First-principles data

* NiPtTi₂Si₂ (space group Pmn2₁, #31), Ag on the Pt site, sublattice concentration 1/4: DFT (PBEsol) DOS near EF (about ±0.4 eV) 0.531 states/eV per atom
* CrTiB₄ (space group P6/mmm, #191): DFT (r2SCAN) DOS near EF (about ±0.4 eV) 0.324 states/eV per atom, spin polarisation near the Fermi level 60.54 %, highest spin moment of any atom 2.268 μ_B